Computed values

Ga3 Ir2 Pd1 (P4/mmm); DFT (r2SCAN); plasma energy 5.87 eV; √⟨v_F²⟩ 9.51 ×10⁵ m/s; resistivity–mean free path product (ρλ) 13.9 ×10⁻¹⁶ Ω m²; minimum plasma energy ħω_p 5.40 eV; maximum plasma frequency 6.71 eV; product of resistivity and electron mean free path along the most favourable axis 11.2 ×10⁻¹⁶ Ω m²
Ir2 P1 Y1 (I4_1/amd); DFT (r2SCAN); plasma energy 2.89 eV; √⟨v_F²⟩ 3.50 ×10⁵ m/s; resistivity–mean free path product (ρλ) 22.4 ×10⁻¹⁶ Ω m²; minimum plasma energy ħω_p 1.94 eV; maximum plasma frequency 3.26 eV; product of resistivity and electron mean free path along the most favourable axis 17.3 ×10⁻¹⁶ Ω m²
Pd9PtAu2 (P4/mmm); DFT (r2SCAN); plasma energy 5.43 eV; √⟨v_F²⟩ 3.65 ×10⁵ m/s; resistivity–mean free path product (ρλ) 8.31 ×10⁻¹⁶ Ω m²; minimum plasma energy ħω_p 5.27 eV; maximum plasma frequency 5.51 eV; product of resistivity and electron mean free path along the most favourable axis 7.98 ×10⁻¹⁶ Ω m²
Ag1 Sc2 Zn3 (Pmm2); DFT (r2SCAN); plasma energy 4.59 eV; √⟨v_F²⟩ 4.92 ×10⁵ m/s; resistivity–mean free path product (ρλ) 12.5 ×10⁻¹⁶ Ω m²; minimum plasma energy ħω_p 3.56 eV; maximum plasma frequency 5.89 eV; product of resistivity and electron mean free path along the most favourable axis 8.22 ×10⁻¹⁶ Ω m²
Br3 La6 P1 Si2 (C2/m); r²SCAN+rVV10; plasma energy 3.31 eV; √⟨v_F²⟩ 5.21 ×10⁵ m/s; resistivity–mean free path product (ρλ) 24.4 ×10⁻¹⁶ Ω m²; minimum plasma energy ħω_p 2.39 eV; maximum plasma frequency 3.70 eV; product of resistivity and electron mean free path along the most favourable axis 20.0 ×10⁻¹⁶ Ω m²
P1 V3 (P4_2/n); DFT (r2SCAN); plasma energy 1.79 eV; √⟨v_F²⟩ 1.58 ×10⁵ m/s; resistivity–mean free path product (ρλ) 25.9 ×10⁻¹⁶ Ω m²; minimum plasma energy ħω_p 1.73 eV; maximum plasma frequency 1.81 eV; product of resistivity and electron mean free path along the most favourable axis 24.8 ×10⁻¹⁶ Ω m²
Ge1 P3 Se4 Y8 (R-3m); DFT (r2SCAN); plasma energy 4.23 eV; √⟨v_F²⟩ 7.40 ×10⁵ m/s; resistivity–mean free path product (ρλ) 21.1 ×10⁻¹⁶ Ω m²; minimum plasma energy ħω_p 3.77 eV; maximum plasma frequency 4.44 eV; product of resistivity and electron mean free path along the most favourable axis 19.6 ×10⁻¹⁶ Ω m²
Ag2 Ba1 Mg2 Sn2 (R-3m); DFT (r2SCAN); plasma energy 3.54 eV; √⟨v_F²⟩ 6.62 ×10⁵ m/s; resistivity–mean free path product (ρλ) 27.5 ×10⁻¹⁶ Ω m²; minimum plasma energy ħω_p 2.71 eV; maximum plasma frequency 3.88 eV; product of resistivity and electron mean free path along the most favourable axis 23.3 ×10⁻¹⁶ Ω m²